Calculated properties

According to PBEsol+DMFT, hexagonal Co-Ag compound Co7Ag [P-6m2] (+1.2% uniaxial strain along [11-20]) has a largest lasting moment of a d shell in the paramagnet of 0.958 μB, a largest instantaneous moment of a d shell of 1.652 μB and a mass enhancement of the quasiparticles of 2.619.
According to PBEsol+DMFT, tetragonal lanthanum manganese titanium germanide LaMnTiGe2 [I-4m2] has a largest lasting moment of a d shell in the paramagnet of 2.243 μB and a largest instantaneous moment of a d shell of 2.861 μB.
At the PBEsol+DMFT level, Mn2Fe5Al [I4/mmm] shows a largest lasting moment of a d shell in the paramagnet of 2.252 μB and a largest instantaneous moment of a d shell of 2.559 μB.
At the PBEsol+DMFT level, rhombohedral iron nickel sulfide Fe3NiS6 [R-3] shows a largest lasting moment of a d shell in the paramagnet of 2.120 μB and a largest instantaneous moment of a d shell of 2.522 μB.
At the PBEsol+DMFT level, Co4NiCu3 [R-3m] shows a largest lasting moment of a d shell in the paramagnet of 0.970 μB, a largest instantaneous moment of a d shell of 1.646 μB and a mass enhancement of the quasiparticles of 2.540.
At the PBEsol+DMFT level, cubic titanium telluride Ti7Te [Fm-3m] shows a largest lasting moment of a d shell in the paramagnet of 0.346 μB, a largest instantaneous moment of a d shell of 1.700 μB and a mass enhancement of the quasiparticles of 1.247.
At the PBEsol+DMFT level, cubic chromium gallium phosphide Cr6GaP [Pm-3] shows a largest lasting moment of a d shell in the paramagnet of 0.125 μB, a largest instantaneous moment of a d shell of 1.942 μB and a mass enhancement of the quasiparticles of 1.263.
At the PBEsol+DMFT level, triclinic Zn2CuP2O8 [P-1] (-3.6% biaxial strain in the (100) plane) shows a largest lasting moment of a d shell in the paramagnet of 0.877 μB and a largest instantaneous moment of a d shell of 0.944 μB.
At the PBEsol+DMFT level, BaSrRhPb [R3m] shows a largest lasting moment of a d shell in the paramagnet of 0.082 μB, a largest instantaneous moment of a d shell of 1.046 μB and a mass enhancement of the quasiparticles of 1.063.
At the PBEsol+DMFT level, cubic vanadium tin arsenide V12SnAs3 [Fm-3] shows a largest lasting moment of a d shell in the paramagnet of 0.191 μB, a largest instantaneous moment of a d shell of 1.878 μB and a mass enhancement of the quasiparticles of 1.292.
At the PBEsol+DMFT level, cubic Ti-Nb-Zn compound TiNbZn4 [F-43m] shows a largest lasting moment of a d shell in the paramagnet of 0.443 μB, a largest instantaneous moment of a d shell of 1.862 μB and a mass enhancement of the quasiparticles of 1.294.
At the PBEsol+DMFT level, tetragonal Fe-Ga-Tl compound Fe6GaTl [P4/mmm] shows a largest lasting moment of a d shell in the paramagnet of 2.194 μB and a largest instantaneous moment of a d shell of 2.534 μB.